Computed values

Compound & System & Method & Remark & Result \\
\hline
hybrid organosilica glass (SiCOH) with CH₂ substituted for one in four bridging oxygens (simulation cell Si₃₂C₁₆O₄₈H₃₂) & one NO molecule & r²SCAN+rVV10 & not checked against measurements; the glass is a bond-switching model; the search can miss sites where the gas takes an electron or reacts; in some cells a lower site may be missing & E(host + gas) − E(host) − E(free gas) at the most stable site (median of 5 cells) -0.32 eV; dissolution energy at the most favorable site including zero-point energy (referenced to the free gas, negative for binding, median across 5 cells) -0.29 eV \\
OSG network (SiCOH) of composition Si₃₀C₁₀O₅₅H₃₀ with a third as many CH3 groups as silicon atoms & one H2 molecule & r²SCAN+rVV10 & not checked against measurements; the glass is a bond-switching model & E(host + gas) − E(host) − E(free gas) at the most stable site (median of 5 cells) -0.11 eV; dissolution energy at the most favorable site including zero-point energy (referenced to the free gas, negative for binding, median across 5 cells) -0.06 eV \\
bond-switching model of amorphous SiO₂ at normal density & one H2 molecule & PBE0-D3(BJ) on r²SCAN+rVV10 geometries & not checked against measurements; the glass is a bond-switching model & E(host + gas) − E(host) − E(free gas) at the most stable site (median of 5 cells) -0.15 eV \\
amorphous Si₂N₂O network & one He atom & r²SCAN on r²SCAN+rVV10 geometries & not checked against measurements; a learned potential made the glass & E(host + gas) − E(host) − E(free gas) at the most stable site (median of 5 cells) 0.06 eV \\
amorphous SiCN:H dielectric whose H atomic fraction is 21% (represented by Si₄₆N₃₂C₂₆H₂₈) & one NH3 molecule & r²SCAN+rVV10 & not checked against measurements; the glass is a bond-switching model; for the intact gas, which may also react with the glass; in some cells counted from a lower form of the glass & E(host + gas) − E(host) − E(free gas) at the most stable site (median of 5 cells) -0.73 eV; dissolution energy at the most favorable site including zero-point energy (referenced to the free gas, negative for binding, median across 5 cells) -0.68 eV \\
hydrogenated amorphous silicon carbonitride (SiCN:H) with 39% H (modelled as Si36N22C28H54) & one CH4 molecule & r²SCAN+rVV10 & not checked against measurements; the glass is a bond-switching model & E(host + gas) − E(host) − E(free gas) at the most stable site (median of 5 cells) -0.29 eV; dissolution energy at the most favorable site including zero-point energy (referenced to the free gas, negative for binding, median across 5 cells) -0.25 eV \\
a-SiOC (9 at.% C, H-free, Si₄₂C₁₀O₆₄ supercell) & one CH4 molecule & r²SCAN on r²SCAN+rVV10 geometries & not checked against measurements; the glass is a bond-switching model & E(host + gas) − E(host) − E(free gas) at the most stable site (median of 5 cells) -0.10 eV \\
porous organosilicate glass (SiCOH) with two methyl groups to three Si (modelled as Si27C18O45H54) & one CO molecule & PBE0-D3(BJ) on r²SCAN+rVV10 geometries & not checked against measurements; the glass is a bond-switching model & E(host + gas) − E(host) − E(free gas) at the most stable site (median of 5 cells) -0.25 eV \\
amorphous SiBCN with 8% H (modelled as Si28B24N54C8H10) & one H2O molecule & PBE0-D3(BJ) on r²SCAN+rVV10 geometries & not checked against measurements; the glass is a bond-switching model; for the intact gas, which may also react with the glass & E(host + gas) − E(host) − E(free gas) at the most stable site (median of 5 cells) -0.95 eV \\
7 at.% F-doped silica glass (SiOF) modeled as Si₃₆F₈O₆₈ & one H2O molecule & r²SCAN on r²SCAN+rVV10 geometries & not checked against measurements; the glass is a bond-switching model & E(host + gas) − E(host) − E(free gas) at the most stable site (median of 5 cells) -0.37 eV \\
amorphous HfO₂ network & one N2 molecule & r²SCAN+rVV10 & not checked against measurements; a learned potential made the glass; for the intact gas, which may also react with the glass & E(host + gas) − E(host) − E(free gas) at the most stable site (median of 5 cells) 1.33 eV; dissolution energy at the most favorable site including zero-point energy (referenced to the free gas, negative for binding, median across 5 cells) 1.41 eV \\
amorphous Y₂O₃ network & one H2O molecule & rev-vdW-DF2 on r²SCAN+rVV10 geometries & not checked against measurements; a learned potential made the glass; for the intact gas, which may also react with the glass & E(host + gas) − E(host) − E(free gas) at the most stable site (median of 5 cells) -0.91 eV \\
amorphous Si3N4 & one Kr atom & r²SCAN+rVV10 & not checked against measurements; a learned potential made the glass & E(host + gas) − E(host) − E(free gas) at the most stable site (median of 5 cells) 1.86 eV; dissolution energy at the most favorable site including zero-point energy (referenced to the free gas, negative for binding, median across 5 cells) 1.89 eV \\
amorphous SiO2 with one OH group to six Si (modelled as Si36O75H6) & one CH4 molecule & PBE0-D3(BJ) on r²SCAN+rVV10 geometries & not checked against measurements; the glass is a bond-switching model & E(host + gas) − E(host) − E(free gas) at the most stable site (median of 5 cells) -0.32 eV \\
a-SiC:H with 42 at.% H (modeled as Si₄₀C₄₄H₆₀) & one NH3 molecule & PBE0-D3(BJ) on r²SCAN+rVV10 geometries & not checked against measurements; the glass is a bond-switching model & E(host + gas) − E(host) − E(free gas) at the most stable site (median of 5 cells) -0.36 eV \\
hydrogen-containing amorphous carbon (36 at.% H, cell formula C₉₆H₅₄) & one Ne atom & rev-vdW-DF2 on r²SCAN+rVV10 geometries & not checked against measurements; the glass is a bond-switching model & E(host + gas) − E(host) − E(free gas) at the most stable site (median of 5 cells) -0.12 eV \\